Al dopant on the Hf site at the 180° (010) domain wall in orthorhombic Pca2_1 HfO$_2$ (tetragonal pattern not reversed, polar layers in register, biaxially strained -1% across the polar axis, charge -1, defect at (0, 0, 0) of the non-polar parent's unit cell, 53 Å² of wall per defect) was studied in LDA on r2SCAN+rVV10 geometries (remark: not checked against measurements; uncorrected for its images' field, which can attract the wall), where its defect energy offset between the two domains, magnitude equals 0.000 eV. Within HSE06 on r2SCAN+rVV10 geometries, Y dopant on the Hf site at the 180° (010) domain wall in orthorhombic Pca2_1 Hf$_{0.5}$Zr$_{0.5}$O$_2$ (tetragonal pattern kept, polar layers in register, cations ordered in planes alternating along c, -2% biaxial strain across the polar axis, charge -1, defect at (0, 0, 0) of the non-polar parent cell, one defect per 53 Å² of wall) (remark: not checked against measurements; uncorrected for its images' field, which can attract the wall) is found to have a defect energy offset between the two domains, magnitude of 0.015 eV. La_Hf–V_O complex at the 180° (100) domain wall in orthorhombic Pca2_1 HfO$_2$ (tetragonal distortion reversed and polar layers not offset, charge +1, defect at fractional (0, 0, 0) and (-0.25, -0.25, 0.25) of the non-polar parent cell, 3-coordinate O site, areal density one defect per 51 Å² of wall) was studied in PBEsol on r2SCAN+rVV10 geometries (remark: not checked against measurements; uncorrected for its images' field, which can attract the wall), where its defect energy offset between the two domains, magnitude equals 0.001 eV. Within r2SCAN+rVV10, lanthanum substituting for aluminum at the 180-degree domain wall on (10$\bar{1}$0) in wurtzite AlN (zigzag IDB*, defect charge 0 e, 1 defect/185 Å² of domain wall) (remark: not checked against measurements) is found to have a defect energy offset between the two domains, magnitude of 0.000 eV.